DFT results

At the PET-OMat-S (machine-learned potential) level, Ir2Co2C [No. 123] (remark: doubtful: the cell and its end members may not have kept one structure) shows a ΔH_mix relative to Co4C (Pm-3m) and Ir4C (Pm-3m) of -35.38 meV per atom.